Q: What does PBE+D3(BJ) give for Hf1 S1 Se1 in P6̄m2 (remark: doubtful: the average over energy may be far from the value at the Fermi level itself, and can even change the other way)?
A: The N(E) within ~0.4 eV of EF is 0.223 states/eV per atom.